DFT results

We ran PBEsol on CoIrSi4 (#166) and found that its c33 is 258.9 GPa, its c44 is 55.46 GPa, its free-carrier plasma energy averaged over all directions is 5.707 eV, its basal-plane Drude plasma energy ħω_p is 6.303 eV, its free-carrier plasma energy in the c direction is 4.272 eV and its direction-averaged ρλ is 11.29 10⁻¹⁶ Ω m².